First-principles data

formula  symmetry  system  method  result
Pb6SiO8  P31c, #159  -  DFT (r2SCAN)  cell volume per atom 20.3 Å3/atom
MgSb2Se2S2  Pnma, #62  (001) surface plane  DFT (r2SCAN)  γ_surf 0.18 J m⁻²